Computed values

* HgSiSbH in P3m1: r²SCAN+rVV10 m<sub>e</sub>* 0.31 m_e
* MgZnSe2 in R3m: PBEsol+D3(BJ) m<sub>e</sub>* 0.12 m_e
* Pt<sub>3</sub>SnS<sub>6</sub>Se<sub>2</sub> in P3m1: r²SCAN+D3(BJ) m<sub>e</sub>* 0.61 m_e
* Hf<sub>2</sub>PbBaO<sub>6</sub> in Cm: vdW-DF3-opt1 m<sub>e</sub>* 0.55 m_e